Q: What does PBEsol0 give for C₂₀H₁₇ClN₂O₄ (P1) (at 4 GPa)?
A: The theoretical bandgap is 4.73 eV.

Q: What does optB88-vdW give for InSb4Te7 (P-3m1)?
A: The theoretical bandgap is 0.00 eV.

Q: What does HSE give for Pt₃SSe₃Te₂ (Cm)?
A: The theoretical bandgap is 0.00 eV.

Q: What does LDA give for titania (P6₃/mmc) (at 4 GPa)?
A: The theoretical bandgap is 3.45 eV.
As measured, TiO2 (phase not stated) at ambient pressure has a band gap of 3.2 eV.

Q: What does HSE give for Li₄SiGeS₆ (Cm) ((001) plane strained biaxially by +3%, remaining dimensions unchanged)?
A: The theoretical bandgap is 2.40 eV.

Q: What does r²SCAN give for magnesium zinc sulfide (MgZn₆S₇) (R3m)?
A: The theoretical bandgap is 2.77 eV.

Q: What does HSE give for Y2OsPt3Si4 (P-4m2)?
A: The theoretical bandgap is 0.00 eV.

Task: estimate the HSE result for Cr₂OTeCl₂ (Pmmn) (at 1 GPa).
Answer: theoretical bandgap 0.00 eV

Task: estimate the sX-LDA result for Al₂NP (R3m).
Answer: theoretical bandgap 0.00 eV

Task: estimate the LDA result for Hf₃SSeTe₄ (P3m1) ((0001) plane strained biaxially by +1.6%).
Answer: theoretical bandgap 0.00 eV

Task: estimate the HSE06+D3 result for TiPt2S2Se4 (Cm).
Answer: theoretical bandgap 1.05 eV

Q: What does GGA-PBEsol give for InCdRbI₄Br₂ (C2) ((001) plane strained biaxially by -1.5%)?
A: The theoretical bandgap is 1.98 eV.

Q: What does LDA give for intermetallic CoRuAl (P3m1) (using the CoAgAl cell parameters)?
A: The theoretical bandgap is 0.00 eV.

Task: estimate the rVV10 result for C₁₀H₆As₄Se₄ (Fmmm).
Answer: theoretical bandgap 0.23 eV

Q: What does rev-vdW-DF2 give for sulphur (C2/c) ([010], [001] shear strain component = +1.5%)?
A: The theoretical bandgap is 1.18 eV.
Experiment gives unstrained S (Fddd) a band gap of 2.5 eV.

Q: What does HSE06+D3(BJ) give for C26H26S2 (P-1) (remark: doubtful: the cell isn't fully relaxed)?
A: The theoretical bandgap is 3.18 eV.

Task: estimate the HSE result for Sc2PAs (P63/mmc).
Answer: theoretical bandgap 0.00 eV

Task: estimate the WC result for intermetallic CoRuCuAl₂ (P4mm) ([001], [100] shear strain component = +5.4%).
Answer: theoretical bandgap 0.00 eV

Task: estimate the HSE result for titanite-type CaGe₂O₅ (C2/c) (at 4 GPa).
Answer: theoretical bandgap 4.85 eV

Task: estimate the evGW@r²SCAN result for γ-tungstic oxide ([010], [001] shear strain component = +1.5%).
Answer: theoretical bandgap 3.21 eV
Measurements on unstrained WO3 (P21/c) find a band gap of 2.7 eV (indirect).

Q: What does AM05 give for intermetallic UCuSn (P6₃/mmc) ((0001) plane strained biaxially by +3%, remaining dimensions unchanged)?
A: The theoretical bandgap is 0.00 eV.
In the lab, unstrained UCuSn (CaIn2 type, P63/mmc) shows a band gap of 0 eV (a metal, no gap).

Task: estimate the LDA result for GaKGeO₄ (I4̄) (I4̄ ordered phase, 33% dissimilar pairs).
Answer: theoretical bandgap 2.10 eV

Task: estimate the HSE result for InAl₅P₂As₄ (P3m1) (+2% [11̄00] uniaxial strain, lateral dimensions fixed).
Answer: theoretical bandgap 1.45 eV

Q: What does HSE06+D3(BJ) give for cadmium metagermanate (R3̄c) (at 20 GPa)?
A: The theoretical bandgap is 3.81 eV.